Computed values

wurtzite Al0.67Sc0.33N(0001) film sandwiched between Ti-terminated TiN(111) electrodes under short-circuit conditions, 8 cation planes thick, ordered alloy with zigzag chains of the rarer cation, rock-salt TiN strained to fit the film, abrupt single-domain model, polarized from bottom to top, with one added H atom in the layer of cation plane 5 from the bottom, one per 55 Å², neutral cell; r²SCAN+rVV10 (remark: not checked against measurements; the electrode is strained by up to 5.6%); nearest-neighbour Sc distance of the extra H after relaxation 2.19 angstrom; nearest-neighbour N distance of the extra H after relaxation 1.03 angstrom; nearest-neighbour Al distance of the extra H after relaxation 2.09 angstrom